| Formula | Case | Functional | ⁶⁹Ga quadrupole coupling constant [MHz] | net unpaired spin inside the atomic Voronoi polyhedron [electrons] |
|---|---|---|---|---|
| gallium nitride | Fe in an interstitial position, charge +1, spin 3/2, about C3v symmetry, nucleus: Ga with 4 N at 1.86 to 2.09 Å and 1 Fe at 2.29 Å, 2.29 Å from the atom with the most spin, mean of 3 alike | DD-PBE0 on HSE06 geometries | -48.9 | -0.007 |